Crystal & Symmetry & Case & Theory & Remark & Result & experiment \\
\hline
GaScTe$_3$ & Cmc2$_1$, No. 36 & interstitial H & the study of a defect (r2SCAN+rVV10, against HSE06's band edges) & - & defect's formation energy in mid-gap, under the growth that favours it 1.53 eV & - \\
Ge$_2$Sr$_5$ & C2/c, No. 15 & - & r2SCAN meta-GGA & - & energy of formation -0.51 eV/atom & - \\
Ta6Ir5Pt2Sn4Sb3 & C2 & - & r2SCAN meta-GGA & - & energy of formation -0.58 eV/atom & - \\
Cd$_2$F$_6$SeSi & I$\bar{4}$2d, No. 122 & - & r2SCAN meta-GGA & - & net moment 0.00 μB/atom & - \\
calcium monoaluminate & P2$_1$/m, No. 11 & - & PBE0 & - & computed least direct gap 7.66 eV; density 3.64 g/cm³; energy above competing phases -1 meV/atom & CaAl2O4 (P21/c): density = 2.98 g/cm³ \\
Au$_5$Cu$_2$Ni & Pbam, No. 55 & - & r2SCAN meta-GGA & - & net moment 0.00 μB/atom & - \\
AcNi$_2$Sb$_2$ & P4mm, No. 99 & - & r2SCAN meta-GGA & - & energy of formation -0.58 eV/atom & - \\
HfTi$_2$ & P6/mmm, No. 191 & (11$\bar{2}$2) slab & r2SCAN meta-GGA & - & surface energy 2.08 J/m2 & - \\
sodium metaantimonite & Ccc2, No. 37 & - & r2SCAN meta-GGA & - & computed band gap 2.38 eV & - \\
HfO$_5$Sc$_2$ & Cmcm, No. 63 & - & r2SCAN meta-GGA & - & net moment 0.00 μB/atom & - \\
CaCu3Co4O12 & Im-3 & - & r2SCAN meta-GGA & the crystal is unstable & energy to give off O2 -0.38 eV per molecule & - \\
In$_5$KSe$_{10}$Tl$_4$ & I4/mcm, No. 140 & - & r2SCAN+rVV10 & - & energy of formation -0.75 eV/atom & - \\
MoO$_{12}$Sm$_6$ & R$\bar{3}$, No. 148 & - & HSE06 hybrid DFT & 4f levels left out & computed least direct gap 3.53 eV & - \\
GeNb$_4$S$_8$ & P6$_3$/mmc, No. 194 & - & r2SCAN+rVV10 & - & density 4.50 g/cm³; cohesive energy 5.45 eV/atom; states at Fermi level 0.368 per eV per atom & GeNb4S8 (6H-NbS2 sublattice, hexagonal): density = 4.87 g/cm³ (calculated from lattice parameters, X-ray) \\
Na3Pd12Ag & Im-3m & - & r2SCAN meta-GGA & - & energy of formation -0.01 eV/atom & - \\
CuO$_6$Sr$_4$ & C2/c, No. 15 & - & HSE06 hybrid DFT & - & computed least direct gap 1.34 eV & - \\
Au$_3$CuHf$_4$ & Pmm2, No. 25 & - & DFT (PBEsol) & - & energy of formation -0.37 eV/atom & - \\
O$_{13}$P$_3$Sr$_5$ & P6$_3$/m, No. 176 & - & r2SCAN meta-GGA & - & volume 14.4 Å³/atom & - \\
lutetium cobalt oxide perovskite & - & - & r2SCAN meta-GGA & - & shear modulus 114 GPa; Young's modulus 294 GPa & - \\
brucite Mg(OH)2 & P-3m1 & (0001) surface & r2SCAN meta-GGA & - & surface energy 0.17 J/m2 & - \\
monoclinic titanium(II) oxide & - & - & r2SCAN meta-GGA & the magnetic order is undecided & net moment 0.00 μB/atom & - \\
AlCu$_3$Er$_3$Si$_2$ & Cmc2$_1$, No. 36 & - & r2SCAN meta-GGA & 4f moments left out & net moment 0.00 μB/atom & - \\
GeSi7C8 & P63mc & - & r2SCAN meta-GGA & - & density 3.60 g/cm³; energy above competing phases 51 meV/atom; cohesive energy 6.30 eV/atom & - \\
AgBeNaS$_4$Si & I$\bar{4}$, No. 82 & (101) slab & r2SCAN meta-GGA & may be polar & surface energy 0.43 J/m2 & - \\